Computed values

r²SCAN+D3(BJ) predicts that Pt₂S₃Te (P3m1, no. 156) (remark: without LO-TO splitting) has an ω_max(Γ) of 332 cm⁻¹.

DFT (PBEsol) gives CdZnSeTe (P3m1) (-1.5% biaxial strain in the (0001) plane) a lowest optical phonon frequency at Γ (imaginary shown as negative) of 22.61 cm⁻¹.

TASK predicts that CsPS₂ (R3̄m, no. 166) has a calculated band gap Eg of 0.86 eV.

PET-OMat-S (machine-learned potential) predicts that SnIrCa (P4/nmm, no. 129) (+3% (001) biaxial strain) has a volume per atom of 24.5 Å3/atom.

r2SCAN meta-GGA predicts that CoFe (Amm2, no. 38) (remark: doubtful: it relaxed to a cell whose proportions differ from the given one's by over 8%) has a lowest optical phonon frequency at Γ (imaginary shown as negative) of -209.5 cm⁻¹.

GAM predicts that Hf₂CO (P4/nmm, no. 129) has a DOS near EF (about ±0.2 eV) of 0.371 states/eV per atom, a shear modulus (VRH average) of 103.8 GPa, a Young's modulus E in the Hill approximation of 263.7 GPa, an elastic stiffness c11 of 366.6 GPa, an elastic stiffness c12 of 164.0 GPa and an elastic stiffness c13 of 78.96 GPa.

DFT (PBEsol) gives MgCaSe₂ (R3̄m, no. 166) a Debye temperature from elastic constants of 347.3 K.

DFT (PBEsol) gives FeB-type TiSi (Pnma) a DOS near EF (about ±0.2 eV) of 0.297 states/eV per atom.

HSE06 hybrid DFT gives Ir₃Co₅Nb₄ (P2/m, no. 10) a net magnetic moment μ of 0.89 μB per atom.

PBEsol0+SOC gives fergusonite lutetium orthoniobate (C2/c, no. 15) (-1% (001) biaxial strain) (remark: without LO-TO splitting) an ω_max(Γ) of 851 cm⁻¹.

r2SCAN meta-GGA predicts that GaMoNbTi (Cmm2, no. 35) has a calculated band gap Eg of 0.00 eV.

GFN1-xTB (tight binding) gives GeSiC₂ (P6̄m2, no. 187) (remark: doubtful: it relaxed to a cell whose proportions differ from the given one's by over 8%) a volume per atom of 18.2 Å3/atom.

r2SCAN meta-GGA gives NaCu4P3 (R-3m) a calculated band gap Eg of 0.00 eV.

RS-DDH gives TlLiMg₂Se₄ (Cm, no. 8) a calculated band gap Eg of 1.64 eV.

rVV10 gives TlVOBr3Cl (P1) a formation enthalpy of -1.39 eV per atom.

DFT (PBEsol) gives PtLaMg (P4/nmm, no. 129) a formation enthalpy of -0.80 eV per atom.

In the lab, NaBr (Fm-3m) shows a band gap of 7.7 eV (single crystal). HSE06@PBE gives rock salt sodium bromide a calculated band gap Eg of 5.32 eV.

HSE06+BSE predicts that H₂AlI₅ (P1, no. 1) has an electron–hole binding energy of the lowest direct excitonic state of 1.303 eV, an energy of the first bright exciton of 3.600 eV and a real part of the complex refractive index at 589 nm with excitonic effects of 2.110.

r2SCAN meta-GGA predicts that CrV₇ (I4/mmm, no. 139) (+1.5% (001) biaxial strain) has an ε⊥ (normal to the (001) plane) of -1.567 %.

r2SCAN meta-GGA gives In₄BN₄Sb (R3m, no. 160) (at 3 gigapascals) (remark: doubtful) a DOS near EF (about ±0.2 eV) of 0.094 states/eV per atom.

r2SCAN meta-GGA gives Pt2Ga2Al (P-3m1) a formation enthalpy of -0.80 eV per atom.

HSE06 hybrid DFT predicts that TiRhAl6 (P4/mmm) has a lowest optical phonon frequency at Γ (imaginary shown as negative) of 62.96 cm⁻¹.

r2SCAN meta-GGA predicts that palladium monosilicide (P4/nmm, no. 129) (remark: without LO-TO splitting) has an ω_max(Γ) of 354 cm⁻¹.

DFT (PBEsol) predicts that SnNBr (P4/nmm, no. 129) has a crystallographic density Dx of 5.852 g/cc, a mean nearest-neighbour (NN) spacing of 2.500 Å, a cell length a of 3.767 Å, a c lattice constant of 8.505 Å and an average nearest-neighbor distance at the 4-coordinate Sn site of 2.163 Å.

DFT (PBEsol) gives SnCa₂Te₃ (P3̄m1, no. 164) a volume per atom of 31.5 Å3/atom.

Experimentally, CuGaO2 (delafossite) has an optical gap of 3.6 eV (direct absorption edge). TASK gives 2H-copper(I) gallium oxide (P6₃/mmc, no. 194) a calculated band gap Eg of 1.82 eV.

PET-OMat-S (machine-learned potential) gives AgPdCa (Imma, no. 74) a volume per atom of 20.8 Å3/atom.

HSE06 hybrid DFT gives AgNi₆Sb (P6̄m2, no. 187) a DOS near EF (about ±0.2 eV) of 0.225 states/eV per atom, a spin polarisation of the electronic states near the Fermi level of -18.57 % and a highest spin moment of any atom of 0.833 μB.

DFT (PBEsol) predicts that ZnHf₄C₂P (P6̄m2, no. 187) has a B0 of 150 GPa.

SevenNet-0 (machine-learned potential) predicts that Ga₂AlMn₆V₃ (Immm, no. 71) has a B0 of 161 GPa.

r2SCAN meta-GGA predicts that Hf2N2Te (Immm) has a formation enthalpy of -1.72 eV per atom.

r2SCAN meta-GGA gives SrSc2S2Se2 (Cccm) a formation enthalpy of -2.02 eV per atom.